DFT results

an adlayer of acac on Rh(100), 1.16 nm² cell, acac: acetylacetonate by optB88-vdW//rev-vdW-DF2 (remark: not checked against measurements; a forced packing, past saturation) → mean formation energy per adsorbate (5.2 per nm², against CH4(g), H2O(g) and H2(g)) 5.03 eV